crystal	space group	case	theory	remark	result
Ir3YB2	P6/mmm, hexagonal	-	vdW-DF-C09	-	density of states within about 0.4 eV of the Fermi level 0.336 states/eV per atom
GaCo2Sc3	P4/mmm, tetragonal	substitutional Ni impurity at the Co site (Ni_Co), substitution level 1/8	r²SCAN	-	density of states within about 0.4 eV of the Fermi level 0.425 states/eV per atom; spin polarisation near the Fermi level 23.48 %; net spin moment of the cell 4.465 μB; largest spin moment on one atom 1.282 μB
CuBaSi	P4/nmm, tetragonal	neutral H interstitial (H_i), supercell of 24 atoms	r²SCAN+SOC	-	density of states within about 0.4 eV of the Fermi level 0.500 states/eV per atom
TaNb2MoCo8	P3m1	Ir substituting for Co (site 2 of 4), 1 in 24	PBEsol	-	density of states within about 0.4 eV of the Fermi level 1.469 states/eV per atom; spin polarisation near the Fermi level -3.09 %; largest spin moment on one atom 0.423 μB
Al5Cu2RuAgNi	Cm, monoclinic	-	optB86b-vdW	-	density of states within about 0.4 eV of the Fermi level 0.357 states/eV per atom
Zr2Ti4C5	R-3m, rhombohedral	neutral Ti antisite on the Zr site (Ti_Zr), supercell of 33 atoms	r²SCAN	-	density of states within about 0.4 eV of the Fermi level 0.474 states/eV per atom
Cu2Pd4AlMg9	P1, triclinic	small pair separation	LDA	-	density of states within about 0.4 eV of the Fermi level 0.331 states/eV per atom
V2NiAu	P4/mmm	neutral V vacancy, 32-atom cell	PBEsol	-	density of states within about 0.4 eV of the Fermi level 1.033 states/eV per atom
PtTa	P4/nmm, tetragonal	neutral Ta vacancy (V_Ta), supercell of 32 atoms	TM	-	density of states within about 0.4 eV of the Fermi level 0.557 states/eV per atom
GdMg3	Fm-3m, cubic	neutral Mg vacancy (V_Mg) (next to 4 Gd and 4 Mg), supercell of 32 atoms	r²SCAN	not the ground state	density of states within about 0.4 eV of the Fermi level 0.496 states/eV per atom; spin polarisation near the Fermi level -0.57 %; largest spin moment on one atom 7.396 μB
GaCuPt2	I4/mmm, tetragonal	neutral Cu vacancy (V_Cu), supercell of 32 atoms	HSEsol	-	density of states within about 0.4 eV of the Fermi level 0.218 states/eV per atom
Al9Co2Y3	C2/m, monoclinic	neutral Al antisite on the Y site (Al_Y) (12-fold site), supercell of 28 atoms	LDA	-	density of states within about 0.4 eV of the Fermi level 0.437 states/eV per atom